Computed values

rev-vdW-DF2 run on SiHCl3 adsorbed on Ni/Si-terminated NiSi(111) precovered with 1.9 acac per nm², 1.54 nm² cell, acac: acetylacetonate finished: largest Cl-Si bond length inside the adsorbate = 2.05 Å, silicon–hydrogen bond length in the adsorbate = 1.47 Å